Computed values

With HSE06, we obtain for Ce-doped t-Hf₀.₅Zr₀.₅O₂ (P42/nmc, 6.25% Ce on cation sites) (zero pressure, one Hf₁₅Zr₁₅Ce₂O₆₄ SQS) (remark: the same calculation in r2SCAN+rVV10 missed its lab check; functionals disagree widely) a mean static dielectric constant at fixed strain of 63.7, a lowest principal static dielectric constant at constant strain of 19.1, a median principal value of the static relative permittivity tensor, constant strain of 84.4 and a largest principal low-frequency dielectric constant, clamped (fixed strain) of 87.7.
With CCSD(T)//ωB97X-D3(BJ), we obtain for the gas-phase reaction e + BF₂Br → BFBr + F⁺ + 2e (remark: not checked against measurements) a thermodynamic threshold (T = 0 K) of 24.50 eV.
With HSE06+rVV10 on r²SCAN+rVV10 geometries, we obtain for single Hf atom on suspended monolayer h-BN with a six-atom nanopore (one ring missing) (adsorption configuration, supercell of 66 atoms excluding the adatom) an E_HOMO − E_vac (atom side) of -5.00 eV and a LUMO energy relative to the vacuum level on the atom's side of -3.23 eV.
Calculations on the gas-phase dissociation SiH2(NHtBu) → SiH(NHtBu) + H with ωB97M-V//ωB97X-D3(BJ) (remark: not checked against measurements) yield a bond strength (BDE, 0 K) of 2.02 eV.
Calculations on a Ga atom (bonded to 4 O; 3.40 Å from the defect) (the higher in coupling of 2 such) at an O vacancy holding two H (charge 0; as two H on metals; the missing O was bonded to 3 Ga; nearest metals Ga at 1.9 Å, Ga at 2.0 Å, Ga at 2.4 Å, Ga at 3.3 Å and Ga at 3.4 Å) in amorphous Ga-Zn oxide (Ga:Zn = 2:1) with LAK on r²SCAN geometries (remark: such values missed their lab check; a learned potential made the glass) yield a nuclear quadrupole coupling constant C_Q of ⁷¹Ga of 11.1 MHz.
With CCSD(T)//PBE0-D3(BJ), we obtain for the gas-phase reaction IrCp(CO)(NH3) → IrCp(NH3) + CO (remark: not checked against measurements) a ΔH_diss(298 K) of the bond of 272.3 kJ mol⁻¹.
Calculations on a surface O atom (bonded to Al, and to P of the adsorbate; level with the adsorbate-free surface's top heavy atom) beside reacted PCl3 (split into Cl2P (on O) and HCl (with H from the slab, with no bond to the surface)) on amorphous Al2O3 with 7.2 OH per nm² (coverage 0.90 per nm²) with HSE06 ΔSCF on r²SCAN+rVV10 geometries (remark: its lab check passed, but had no case like this; one small patch, and a learned potential made the glass; the surface is metastable, as it has a lower form; other products may be lower) yield an O 1s core-electron binding energy (CEBE) from the adsorbate-free substrate's vacuum level on a scale anchored to one measured line of 536.96 eV and an oxygen 1s core-electron binding energy shift (ΔCEBE) from the same level in the substrate of 0.97 eV.
With r²SCAN+rVV10, we obtain for the reaction 1/2 N2(g) → N(surface) on initially clean Mo(100) after adsorption of 15.2 N atoms per nm² (0.79 nm² supercell) (remark: this method missed its lab check; a rebuilt layer, which a real surface needn't reach; r2SCAN+rVV10's magnetism here may be an artefact) an average reaction energy from zero to this coverage of -1.60 eV and a mean differential reaction energy over the coverage step from 10.1 per nm² to this coverage of -0.52 eV.
With optB88-vdW//rev-vdW-DF2, we obtain for CCCCC* dissociation into CCCC* and C* on the Si-terminated PtSi(011) surface (lattice parameters b < a < c) (remark: not checked against measurements) a ΔE_rxn (species adsorbed separately) of 0.96 eV.
Calculations on an O atom (bonded to 2 In and 2 Zn at 1.96 to 2.24 Å) in amorphous InGaZnO4 of low density (4.75 g/cm³) (defect-free, quenched sample 7) with r²SCAN with semicore states (remark: such values missed their lab check; a learned potential made the glass) yield a NQCC C_Q for ¹⁷O of 1.90 MHz.
Calculations on the reaction Mo(CO)6 → Mo(CO)5* + CO at a full inhibitor layer of trichloro(propyl)silane (bound by Si(nPr)Cl3 + H* → SiC3H7Cl2* + HCl; 2.6 per nm²), less one molecule per cell, on a-Si₃N₄ with 4.3 NH₂/nm² and 4.3 NH/nm² (surface cell area 1.16 nm²) with rev-vdW-DF2//r²SCAN+rVV10 (remark: not checked against measurements; its edge-sharing tetrahedra may be unusually reactive; one patch of a glass that a learned potential made; the slab has a lower form) yield a ΔE‡ relative to the separated reactants of 1.58 eV, an ETS − EIS, with the adsorbed state as initial state (IS) of 2.02 eV, an inhibitor-induced shift in transition-state energy (inhibited minus uninhibited surface, each at its best site) of 0.92 eV, a ΔEr for forming the adsorbed products from the non-interacting reactants of 1.00 eV and a reaction energy between isolated reactants and isolated products of 1.12 eV.
With HSE06, we obtain for F incorporated on the N sublattice in wurtzite GaN (charge +1, spin 1/2, about Cs symmetry, nucleus: F with 3 Ga at 2.05 to 2.07 Å, part of the defect, 2.67 Å from the atom with the most spin) (remark: this charge is never the stable one; in a test radical the isotropic part was over 25% off the all-electron value) an isotropic part of the fluorine-19 hyperfine coupling of 1537 MHz and an anisotropic hf coupling A_aniso of ¹⁹F (A∥ = A_iso + 2A_aniso) of 88.3 MHz.
With r²SCAN + transition-state theory with r²SCAN vibrations, we obtain for substitutional Ni on the Si sublattice paired with a single Si vacancy in Ni₂Si (space group Pnma) (remark: this method missed its lab check on diffusion in compounds; a lower path may exist; uses lower magnetic states in which it wasn't relaxed) a lg D of the migrating defect in the [001] direction (c axis), D in cm² s⁻¹, 300 °C of -22.0.
With r²SCAN+rVV10//rev-vdW-DF2, we obtain for RhO(hfac) adsorbed on Rh(211) (hfac: hexafluoroacetylacetonate) (remark: the same calculation in rev-vdW-DF2 missed its lab check; the slab's lower magnetic state isn't used) a formation energy E_f with respect to solid rhodium and gaseous H₂O, CH₄, HF and H₂ of 8.68 eV.
With r²SCAN+rVV10//rev-vdW-DF2, we obtain for Al(N(CH₃)₂)2(Cp)* → Al(N(CH₃)₂)(Cp)* + N(CH₃)₂* on the Al/Sc-terminated Al₃Sc(111) surface (remark: this method puts whole depositions too far uphill) a ΔE_rxn (species adsorbed separately) of -0.18 eV.
Calculations on Al on Ga's site with added H near the interface of amorphous HfO2 on amorphous InGa3Zn2O8 (3.0 Å into the amorphous InGa3Zn2O8 from interface 1) with HSE06 (remark: one site in one model; not checked against measurements) yield a dissociation energy for release of a free H atom, EF = E_VBM of a-InGa₃Zn₂O₈ of 5.86 eV, a hydrogen binding energy (positive when bound, relative to the free atom) for a midgap Fermi level in amorphous InGa₃Zn₂O₈ of 4.43 eV and a detachment energy of hydrogen as a free atom when the Fermi level lies at the conduction band edge of amorphous InGa₃Zn₂O₈ of 3.00 eV.
Calculations on Ir (space group Fm3̄m) (under uniaxial compression along [110], all other stress components relaxed) with r²SCAN (remark: not checked against measurements; in r2SCAN an instability sets in before the peak) yield an ideal compressive strength (first maximum of the true stress) of 193.8 GPa, a compressive ε_eng at σ_peak of 17.4 % and an ideal strength normalized by Young's modulus of 0.315.
Calculations on the reaction benzotriazole → C6H4N3* + H* (by N-H scission) on clean Ru(0001) surface (surface cell area 1.01 nm²) with optB88-vdW//r²SCAN+rVV10 (remark: r2SCAN+rVV10 missed its lab check on barriers) yield an ETS − EIS, with the adsorbed state as initial state (IS) of 0.75 eV and a ΔE‡ relative to the separated reactants of -1.71 eV.
With DD-PBE0, we obtain for vacant O site in amorphous In–Ga–Zn oxide (In:Ga:Zn = 1:3:6) (154-atom model no. 8) (remark: a learned potential made the glass; not checked against measurements) a long-range diffusion barrier relative to the most stable site, q = +2 of 1.11 eV.
Calculations on P incorporated on the O sublattice in monoclinic HfO₂ (space group P2₁/c) (on O bonded to 4 Hf at 2.20 Å on average, magnetization 1 μB per cell at charge +4 and 0 μB per cell at charge +3) with DD-r²SCAN (remark: it has rearranged away from the named sites; one charge is never the lowest (negative U); the host also self-traps holes; such values missed their lab check) yield a PL FWHM (0 K, hole capture, initial charge +3) of 0.49 eV.
With PBEsol ΔSCF on r²SCAN+rVV10 geometries, we obtain for a C atom (bonded to H and 2 C, and to Ni of the surface) of intact adsorbed acetylacetone (enol) on NiSi(010) (clean surface, Pnma indexing, b = shortest axis) (at a coverage of 0.89/nm²) (remark: its lab check passed, but had no case like this; the thin slab distorts; the surface is metastable, as it has a lower form) a C 1s core-level binding energy (CLBE, Fermi-level reference, aligned to one measured peak) of 284.79 eV.
With r²SCAN+rVV10, we obtain for NMe3 adsorbed on bare Cu(111) (molecular adsorption, coverage 1.14 nm⁻²) a minimum N-Cu distance between adsorbate N and surface Cu of 2.19 Å and a largest-magnitude change in C-N bond length on adsorption (signed) of 0.023 Å.
Calculations on a single Mo atom adsorbed on Hf(0001) with RPBE (remark: the same calculation in r2SCAN+rVV10 missed its lab check on barriers; functionals disagree on its spin; the slab's magnetism may be an artefact) yield a surface migration energy by the hopping mechanism, easiest direction of 0.113 eV.
With GGA-PBEsol, we obtain for Fe incorporated on the C sublattice in 4H-CSi (space group P6₃mc) (off-center Fe_C at the k site of the 4H polytype, +2 charge state with 2 unpaired electrons) (remark: from a small supercell, whose images affect the defect strongly; rough, as it relaxed to another structure than r2SCAN's; that move may be an artifact of one k-point; sensitive to a small gap between the defect's levels) an on-site force constant of Fe along the softest direction of 14.4 eV/Å², an intermediate principal on-site spring constant k_mid of iron of 21.4 eV/Å² and a Fe self-force constant along the stiffest principal axis of 21.7 eV/Å².
With rev-vdW-DF2, we obtain for CoCp2 adsorbed on Co(0001) a r_max(Co–C), adsorbate-internal bonds of 2.07 Å and a max. C-C bond length (adsorbate) of 1.44 Å.
With r²SCAN+rVV10//rev-vdW-DF2, we obtain for rutile-type CoF₂ (remark: not checked against measurements; open d shells are described poorly without a U) a free energy of formation at 200 °C from solid cobalt and F₂ gas at 1 bar, with harmonic phonons of -2.040 eV atom⁻¹, a free energy of formation at 300 °C from solid cobalt and F₂ gas at 1 bar, with harmonic phonons of -1.989 eV atom⁻¹ and a free energy of formation at 400 °C from solid cobalt and F₂ gas at 1 bar, with harmonic phonons of -1.938 eV atom⁻¹.
With r²SCAN, we obtain for Rh incorporated on the Si sublattice in N₂OSi₂ (space group Cmc2₁) a closest rhodium–oxygen distance, charge state +1 of 1.82 Å, a magnitude of the Rh displacement from its lattice site for defect charge +1 of 0.21 Å, a closest rhodium–oxygen distance, charge state 0 of 1.91 Å, a magnitude of the Rh displacement from its lattice site for defect charge 0 of 0.29 Å, a closest rhodium–nitrogen distance, charge state -3 of 2.04 Å and a magnitude of the Rh displacement from its lattice site for defect charge -3 of 0.69 Å.
Calculations on AuPb₃ (space group I4̄2m) (geometry optimized at the r²SCAN level) with HSE06 + Boltzmann transport with a constant mean free path (remark: the same calculation in r2SCAN missed its lab check) yield a 1/(e·abs(mean RH)) at 295 K of 18.2 ×10²² cm⁻³ and a Hall mobility at 295 K divided by the mean free path in nm of 0.169 cm2/V·s.
Calculations on P trapped at a vacancy of Ru in RuAl (space group Pm-3m) (P next to 7 Ru and 4 Al, one Al atom moved from its own site to a site of Ru, including the vacancy's formation, P taken from P2 gas, removed Ru referred to the pure element) with r²SCAN+rVV10 on rescaled r²SCAN geometries (remark: not checked against measurements) yield a solution energy E_sol excluding zero-point energy of -1.38 eV and a ΔE_sol (with r2SCAN ZPE correction) of -1.36 eV.
With HSE06 on r²SCAN geometries, we obtain for an O atom (bonded to 1 In and 2 Ga at 1.96 to 2.22 Å) in amorphous In-Ga-Zn-O (In:Ga:Zn = 4:2:3) (defect-free, melt-quenched sample 1) (remark: such values missed their lab check; a learned potential made the glass; the sign means little, as η is near 1) a NQCC C_Q for ¹⁷O of 3.59 MHz.
Calculations on the production of SiH₃O⁻ plus SiH₃ by dissociative attachment of a free electron to vapor-phase (SiH₃)₂O with PBE0-D3(BJ)//ωB97X-D3(BJ) (remark: not checked against measurements) yield a thermodynamic threshold (T = 0 K) of 2.15 eV.
With RPBE//rev-vdW-DF2, we obtain for CH₂CCH₂ on Si-terminated NiSi₂(111) (remark: the same calculation in rev-vdW-DF2 missed its lab check) a ΔE_ads (negative for stable adsorption) of -1.17 eV and a formation energy (reference species: CH₄(g), H₂(g)) of 3.67 eV.